Calculated properties

SrCaMg2Cu4 in P4/mmm, +2% uniaxial strain along [100]
functional: r2SCAN
D(E) averaged from about 0.4 eV below to about 0.4 eV above EF: 0.413 states/eV per atom
strain energy: 0.830 meV/atom
uniaxial stress σ (positive in tension): 0.811 GPa

RuCu2Al4 in Cmmm
functional: BEEF-vdW
average volume per atom: 14.8 Å³ per atom

HfAlS2 in R-3m
functional: MACE-MPA-0 (machine-learned potential)
C44: 20.75 GPa
VRH Poisson's ratio: 0.154
polycrystalline longitudinal elastic wave velocity vl: 4.040 km s⁻¹
transverse sound velocity vt of the polycrystalline aggregate: 2.583 km s⁻¹
Debye temperature from elastic wave velocities: 309.0 K

Ti2CoNiSi2 in R3m
functional: PBEsol
average volume per atom: 14.3 Å³ per atom